When Fe3Co3Rh2 [Amm2] (transition: Curie) is calculated with r2SCAN linear response, the mean-field Curie temperature from linear-response theory is 2332 K, the Weiss constant θ from linear-response J_ij is 2193 K, the magnon bandwidth from linear-response theory is 757 meV and the spin-wave stiffness D from linear response is 678 meV Å².